[diffusion Monte Carlo on cohesion (with LDA's fixed nodes)] β-B2O3: DMC cohesive energy = 6.69 eV atom⁻¹ [experiment: B2O3 (phase not stated): cohesive energy = 6.5431 eV per atom (single crystal, atomization enthalpy at 298.15 K)]
[r2SCAN+rVV10] BiP4 (space group Amm2), no spin: volume = 23.9 Å³ per atom
[r2SCAN] Fe3Rh3Pt2 (space group #166): shear modulus μ = 109 GPa, elastic modulus (E) = 283 GPa
[a learned potential, on a structure that the potential relaxed and DFT didn't] Be12Sb4O21 (space group Cmc21): MLIP-relaxed volume (no DFT relaxation) = 9.07 Å³ per atom, MLIP formation energy (MLIP-relaxed structure, no DFT relaxation) = -2.586 eV atom⁻¹, MLIP energy above competing phases (MLIP-relaxed structure, no DFT relaxation) = 0.0 meV/atom
[r2SCAN] CsRbPa2Te6 (space group #225): volume = 41.8 Å³ per atom
[r2SCAN+rVV10] Sb4Se5S (space group P-1): formation energy = -0.26 eV atom⁻¹
[r2SCAN+rVV10] MgTiTe (space group #156): formation energy = -0.56 eV atom⁻¹
[r2SCAN] Co2IrSn (space group #156): density ρ = 11.72 g/cm^3, E_compound − E_competing phases = 23 meV/atom, energy of cohesion = 5.06 eV atom⁻¹, DOS(E_F) = 0.66 per eV per atom